compound & space group & case & functional & remark & result \\
\hline
wurtzite GaN & - & Al substituting for Ga next to a missing Ga atom (AlGa–VGa), N↑ − N↓ equivalent to 3 μB at q = 0 and 2 μB at q = -1 & DD-r2SCAN & the spin is unsure & charge-state transition level (1-/0) referenced to the VBM 1.68 eV; charge-state transition level (1-/0) under the CBM 2.01 eV \\
zinc blende GaAs & F$\bar{4}$3m & Be substituting for Ga next to a missing Ga atom (BeGa–VGa), spin magnetic moments of 3 and 2 μB in charge states -1 and -2, respectively, metastable in charge state -1 & HSE06 & the spin is unsure; the pair isn't bound at some charges & charge-state transition level (2-/1-) referenced to the VBM 0.36 eV; charge-state transition level (2-/1-) under the CBM 0.99 eV \\
hexagonal La2O3 & P-3m1 & Bi on La's site, net spin 1 μB at charge +1 and 0 μB at charge 0 & HISS & one charge is never the lowest (negative U); the host itself traps this carrier about as well; this method missed its lab check & charge-state transition level (0/1+) referenced to the VBM 1.27 eV; charge-state transition level (0/1+) under the CBM 4.62 eV \\
monoclinic Ga$_{2}$O$_{3}$ & - & C substituting for O next to Ge substituting for Ga (CO–GeGa), lowest-energy configuration for each charge state & r²SCAN & not checked against measurements & charge-state transition level (0/1+) referenced to the VBM 1.98 eV; pressure coefficient of ε(+1/0) − E$_{V}$ -3 meV/GPa; rate of change with pressure of E$_{C}$ − E$_{T}$ for the (+1/0) level 48 meV/GPa \\
InAlP2 & P-4m2 & interstitial B & DD-RSH-CAM & a lower state may be missing; a charge may not be stable; this method missed its lab check & charge-state transition level (0/1+) referenced to the VBM 1.56 eV; charge-state transition level (0/1+) under the CBM 0.81 eV; charge-state transition level (1-/0) referenced to the VBM 1.74 eV; charge-state transition level (1-/0) under the CBM 0.63 eV \\